Simulation summary

According to r2SCAN+U, clinopyroxene NaFeGe₂O₆ has a calculated density of 4.52 g cm⁻³.
At the r²SCAN level, orthorhombic copper nickel oxide CuNi₃O₄ (Cmmm, #65) shows a calculated density of 6.88 g cm⁻³, an energy relative to competing phases of 39 meV per atom and an E_coh of 4.68 eV atom⁻¹.
At the r2SCAN+U level, Sr2MnGaO5 (Ima2) shows a calculated density of 5.25 g cm⁻³.
At the GGA-PBE level, Ni9Ga (P4/m) shows a calculated density of 8.92 g cm⁻³, an energy relative to competing phases of 14 meV per atom, an E_coh of 4.64 eV atom⁻¹ and a DOS at E_F of 1.60 per eV per atom.